DFT results

* (101) surface of α-cristobalite SiO2 with 4.9 Q³ silanols/nm², band of the torsion of OH bonded to Mo (one mode per cell) at the reacting site after the step O-MoCl4* + H2O → O-MoCl3(OH)* + HCl (earlier: MoCl5 binds at O-H and loses Cl as HCl), supercell cross-section 1.6 nm²: DFT (PBEsol) (remark: such values missed their lab check in r2SCAN+rVV10; the product may have lower forms; less sure, as it couples to atoms that were held) harmonic vibrational wavenumber ν̃ 849 1/cm
* Si(110) with adsorbed H covering the rest of the surface, band of the Si-H stretch of SiH3 bonded to Si (one mode per cell) at the reacting site after the step SiH3Cl(g) → SiH3* + Cl* (at two bonded surface atoms (bare Si and bare Si)), supercell cross-section 1.3 nm²: r2SCAN+rVV10 (remark: the product may have lower forms) harmonic vibrational wavenumber ν̃ 2244 1/cm, fundamental frequency in the Morse oscillator model 2167 1/cm, ω_harm (D in place of H) 1618 1/cm
* beta-silicon nitride (space group P6_3/m, no. 176), magnesium substituting for silicon adjacent to the hydrogen interstitial, charge -1, C1 symmetry, local vibrational mode: the 3rd highest of 3 found about its light atoms, mostly of atoms other than the defect's H, in a phonon gap: DFT (r2SCAN) (remark: its lab check passed, but had no case like this; further local modes may be missing; may lie within the host's longitudinal optical band) ω_harm 767 1/cm, harmonic wavenumber after ¹⁴N → ¹⁵N isotope substitution at an N site 1.04 Å from the defect H atom 755 1/cm
* hydroxylated m-ZrO2(-111) (per nm²: 2.3 terminal OH, 2.3 μ-OH, 2.3 H2O), band of the bend of OH bonded to two Zr (the lower in wavenumber of 2 such; 3 modes per cell), supercell cross-section 1.3 nm²: DFT (PBEsol) (remark: such values missed their lab check in r2SCAN+rVV10) harmonic vibrational frequency (intensity-weighted average) 806 1/cm
* monoclinic hafnium oxide, carbon substituting for oxygen, charge +4, at a 3-fold site of O, C1 symmetry, local vibrational mode: the 3rd highest of 3: HSE06 at r2SCAN's lattice (remark: its lab check passed, but had no case like this; may lie within the host's longitudinal optical band) ω_harm 871 1/cm
* zinc blende Si0.5Ge0.5 (space group F-43m, no. 216), boron interstitial, an ordered alloy, charge +1, C3v symmetry, local vibrational mode: the 3rd highest of 3 found about its light atoms, mostly of atoms other than the defect's B, 2-fold degenerate, in a phonon gap: PBEsol at r2SCAN's lattice (remark: its lab check passed, but had no case like this; the structure may be metastable in r2SCAN; further local modes may be missing) harmonic wavenumber for a supercell of 64 lattice sites with single-k-point sampling 253 1/cm
* 4H-silicon carbide (space group P6_3mc, no. 186), nitrogen interstitial adjacent to the nitrogen interstitial, 4H polytype, charge 0, C1 symmetry, local vibrational mode: the highest of 5 found about its light atoms, shared by the defect's N and N: DFT (r2SCAN) ω_harm 1339 1/cm, harmonic vibrational wavenumber after double ¹⁴N → ¹⁵N substitution of the defect's two N atoms 1304 1/cm, wavenumber ν̃ in the harmonic approximation (C-13 rather than C-12 at a site 1.43 Å away from the defect's N) 1334 1/cm
* adsorbate-free Ru(0001), band of the rock of NH2 bonded to N and Ru (mixed with the twist of NH2 bonded to N and Ru; one mode per cell) at the reacting site after the step N2H4 → NHNH2* + H* (N2H4 dissociates at a bond to H), supercell cross-section 1.0 nm²: DFT (PBEsol) (remark: such values missed their lab check in r2SCAN+rVV10; the product may have lower forms) harmonic vibrational wavenumber ν̃ 599 1/cm
* hydroxylated α-Al2O3(0001), with 15.3 bridging OH per nm², band of the bend of OH bonded to two Al and Hf (mixed with the rock of CH3 bonded to O; the highest in wavenumber of 3 such; one mode per cell) at the reacting site after the step O-H* + Hf(MeCp)2Me(OMe) → O-Hf(MeCp)2(OMe)* + CH4, 1.4 nm² cell: rev-vdW-DF2 (remark: such values missed their lab check in r2SCAN+rVV10; the product may have lower forms) harmonic vibrational wavenumber ν̃ 1130 1/cm
* Ge(100)-(2×1) with 0.5 ML OH and 0.5 ML H (one of each on every dimer, OH all on one side of the row), band of the antisymmetric Hf-N stretch of N bonded to two C and Hf (mixed with the rock of CH3 bonded to N; one mode per cell) at the reacting site after the step O-H* + Hf(NMe2)4 → O-Hf(NMe2)3* + HNMe2, supercell cross-section 1.3 nm²: rev-vdW-DF2 (remark: the product may have lower forms) harmonic vibrational wavenumber ν̃ 529 1/cm
* anatase TiO2 (space group I41/amd), vacancy of Ti next to interstitial H, charge -3, C1 symmetry, local vibrational mode: the highest of 2, mainly a stretch of O-H: DFT (r2SCAN) (remark: rough, as the stretch pulls hard on its neighbours) ω_harm 3265 1/cm, harmonic LVM frequency ω after D-for-H substitution at the defect 2382 1/cm, ¹⁸O-labelled mode wavenumber in the harmonic approximation (label replacing one ¹⁶O at 0.99 Å from the H of the defect) 3254 1/cm